First-principles data

formula, space group, theory, remark, result
tetragonal Ni1 Pt2 Ti1, P4/mmm, SevenNet-l3i5 (machine-learned potential), without LO-TO splitting, highest Γ-point phonon frequency 224 cm-1
hexagonal Ni1 Rh5, P-6m2, PBEsol+SOC, doubtful, magnetic moment per atom 0.16 Bohr magnetons per atom
monoclinic Bi1 In2 Sc1 Te6, Cm, r²SCAN+D3(BJ), -, density 6.409 g/cm^3; mean distance to the closest neighbouring atom 2.905 angstrom; unit cell dimension a 20.85 angstrom; lattice constant b 4.227 angstrom; unit cell dimension c 7.434 angstrom; angle β between the conventional lattice vectors a and c 98.84 degrees
monoclinic Au1 O4 P1, C2/c, GGA-PBEsol, -, V/N 14.4 Å³/atom